DFT results

orthorhombic TaPt₅ in Cmmm, at 8 GPa; r2SCAN; longest Ta–neighbour distance in the first coordination sphere 2.781 angstrom; relative change in volume ΔV/V0 -2.735 %
trigonal Hf₂ZrSe₂Te₄ in P3m1, +1.6% [112̄0] uniaxial strain; HSE06+D3(BJ); calculated band-gap energy 0.00 eV
Ruddlesden-Popper Ba₂ZrO₄, biaxially strained by -3% in the (001) plane; rigid-ion Morse (force field); lowest q = 0 optical phonon frequency ν_opt (minus sign if imaginary) 86.07 cm^-1
rhombohedral In₂Ga₅P₃As₄ in R3m; PBEsol; formation enthalpy -0.28 eV/atom
rhombohedral Cd₃Zn₄Se₇ in R3m, biaxially strained by +1% in the (0001) plane; PBEsol (remark: without LO-TO splitting); highest-frequency Γ mode without LO–TO splitting 234 cm^-1
rhombohedral B₄N₂PAs in R3m, +2.4% [112̄0] uniaxial strain; PBEsol; lowest q = 0 optical phonon frequency ν_opt (minus sign if imaginary) 151.2 cm^-1
tetragonal Sc₃In₂Al in P4/mmm; rMS-RPBEl; electronic density of states near the Fermi level (within about 0.4 eV) 0.809 states/eV per atom
half-Heusler TaIrGe, biaxially strained by +2% in the (110) plane; SCAN+rVV10; elastic strain energy 16.15 meV/atom; mean in-plane normal stress in the tension-positive convention 7.369 GPa
monoclinic Ti₂NbC in C2/m; HISS; electronic density of states near the Fermi level (within about 0.2 eV) 0.606 states/eV per atom; average electron speed at the Fermi level 3.703 10⁵ m/s
Ca2La4CoNi3 in Cm; HSE06; calculated band-gap energy 0.00 eV
monoclinic Sb₂Te₂O₇ in C2/m; BEEF-vdW; volume 17.8 A^3/atom
Ti2SiGeO8 in I-4m2; r2SCAN+D3(BJ)-ATM (remark: doubtful); orientationally averaged effective hole mass (harmonic average) 1.921 m_e
monoclinic Cu₂HgSiSeS₂Te in Cm, -1.5% [100] uniaxial strain; WC; calculated band-gap energy 0.25 eV
scheelite SrWO₄, +1.6% [110] uniaxial strain; r2SCAN+D3(BJ); calculated band-gap energy 4.92 eV
orthorhombic Al₂SSe₂ in Imm2; PET-MAD-S 1.6+D3(BJ) (machine-learned potential); arithmetic mean of the Voigt and Reuss shear moduli 23.72 GPa; E_Hill 58.55 GPa; ν_VRH 0.234; polycrystalline P-wave velocity 4.468 km/s; aggregate shear-wave velocity VS 2.632 km/s; Debye temperature from elastic wave velocities 302.5 K
Sr4Te3 in R-3m, -2% uniaxial strain along [11-20]; HSE06; volume 40.8 A^3/atom
tetragonal Sr₂Pd in I4/mcm; HISS; calculated band-gap energy 0.00 eV
tetragonal FrCsAt₂ in P4/mmm; r2SCAN; formation enthalpy -1.79 eV/atom
trigonal RbNiBiF₆ in P3; PBEsol; volume 17.8 A^3/atom
rhombohedral Re₄S₄Te₃Se in R3m, biaxially strained by +0.5% in the (0001) plane; PET-OMat-S (machine-learned potential); lowest q = 0 optical phonon frequency ν_opt (minus sign if imaginary) 96.44 cm^-1
rhombohedral Nb₂AlC in R3m; PBEsol (remark: without LO-TO splitting); highest-frequency Γ mode without LO–TO splitting 654 cm^-1
Cs2P2SO5 in Imm2, -2% biaxial strain in the (001) plane; r2SCAN; longest S–neighbour distance in the first coordination sphere 2.137 angstrom; out-of-plane strain ε⊥ for the (001) orientation 1.697 %
hexagonal AsSeCl in P6₃mc; PET-MAD-S 1.6+D3(BJ) (machine-learned potential); arithmetic mean of the Voigt and Reuss shear moduli 18.64 GPa; E_Hill 45.96 GPa; elastic tensor component C11 76.56 GPa; elastic tensor component C12 24.83 GPa; elastic tensor component C13 11.53 GPa; elastic tensor component C33 34.20 GPa
trigonal Ca₂MgO₃ in P3̄m1; PBEsol+D3(BJ); formation enthalpy -3.16 eV/atom